Simulation summary

crystal & symmetry & system & functional & remark & result \\
\hline
orthorhombic HgAsNI$_{2}$ & No. 38 & - & r²SCAN & - & calculated smallest direct gap 1.548 eV \\
Sc$_{2}$Te$_{3}$ & - & nanosheet, uniaxial strain of +2% parallel to the shortest primitive vector & PET-MAD-S 1.6 (machine-learned potential) & without LO-TO splitting & highest zone-center phonon frequency 246 cm-1 \\